Computed values

The (100) face of AlIrNiY₂ (Imm2) (8.3 Å thick) was studied in vdW-DF2 (remark: doubtful: it includes the strain energy of another functional's geometry), where its specific surface energy equals 1.16 J/m^2.
Within DFT-HSE06, the (100) face of BCrW (Immm) (4.6 Å thick) (remark: doubtful: it includes the strain energy of another functional's geometry) is found to have a specific surface energy of 4.42 J/m^2.